{"compound": "InAl4P4Sb", "space_group": "R3m", "system": "+1% biaxial strain in the (0001) plane", "method": "r2SCAN-L", "effective mass of electrons [mₑ]": 0.38}
{"compound": "Mn₃CoIn₄", "space_group": "P4/mmm, tetragonal", "method": "r2SCAN", "calculated density [g/cm³]": 8.050, "mean NN distance [angstrom]": 2.834, "lattice parameter along the a axis [angstrom]": 3.077, "unit-cell parameter c [angstrom]": 14.88, "mean radius of the first coordination shell around the indium site [angstrom]": 2.944}
{"compound": "Ga₅N₄Sb", "space_group": "R3m, rhombohedral", "system": "(0001)-plane biaxial strain: +1%", "method": "MS-B86bl", "density of electronic states g(E) within roughly 0.2 eV on either side of the Fermi level [states/eV per atom]": 0.132}
{"compound": "Cs₂PbF₂I₄", "space_group": "I4/mmm, tetragonal", "method": "Hartree-Fock", "theoretical minimum vertical band gap [eV]": 6.475}
{"compound": "Xe (xenon)", "space_group": "Fm-3m, cubic", "system": "pressurized to 4 GPa", "method": "HSE06+D3", "K0 [GPa]": 20, "expt.": "Xe (solid, Fm-3m) at ambient pressure: bulk modulus 3.6 GPa (low-temperature solid)"}
{"compound": "Pd₂AlPb₃", "space_group": "Fmm2, orthorhombic", "method": "HSEsol", "density of electronic states g(E) within roughly 0.2 eV on either side of the Fermi level [states/eV per atom]": 0.333}
{"compound": "YSb₂O₄Cl", "space_group": "P4/mmm, tetragonal", "method": "PBEsol", "Debye characteristic temperature from elastic data [K]": 375.5}
{"compound": "Sn₃S₄Se₂", "system": "sheet", "method": "PBEsol", "remark": "doubtful", "effective mass of electrons [mₑ]": 0.35}
{"compound": "Co4Al3Ni3", "space_group": "P3m1", "method": "PET-OMat-S (machine-learned potential)", "E_f [eV/atom]": -0.04}
{"compound": "Sc₄BP₂", "space_group": "I4/mmm, tetragonal", "method": "r2SCAN", "E_f [eV/atom]": -0.93}
{"compound": "URhGa5", "space_group": "P4/mmm", "method": "HSE06", "atomic volume [Å3/atom]": 17.8}
{"compound": "Ba₃Bi₂O₇", "space_group": "I4/mmm, tetragonal", "method": "HSE06", "density of electronic states g(E) within roughly 0.4 eV on either side of the Fermi level [states/eV per atom]": 0.107}
{"compound": "TlGeTe₃", "space_group": "P2₁/m, monoclinic", "method": "r2SCAN", "remark": "doubtful: the cell's symmetry or starting geometry may have kept it from a lower structure", "lattice parameter along the a axis [angstrom]": 5.676, "b-axis lattice constant [angstrom]": 4.330, "unit-cell parameter c [angstrom]": 12.98, "calculated density [g/cm³]": 6.889, "mean NN distance [angstrom]": 2.852, "β (conventional cell) [degrees]": 94.11}
{"compound": "TaAg", "space_group": "Cmme, orthorhombic", "method": "r2SCAN", "polycrystalline transverse sound velocity [km/s]": 1.766, "Debye characteristic temperature from elastic data [K]": 227.8}
{"compound": "ordered ZrSe₀.₅Te₀.₂₅S₁.₂₅", "space_group": "Cm, monoclinic", "method": "r2SCAN+rVV10", "atomic volume [Å3/atom]": 25.0}
{"compound": "MgNi8", "space_group": "I4/mmm", "method": "PBEsol+SOC", "density of electronic states g(E) within roughly 0.2 eV on either side of the Fermi level [states/eV per atom]": 1.580, "maximum local spin moment [μB]": 0.491, "maximum magnitude of the site-projected orbital moment [μB]": 0.040}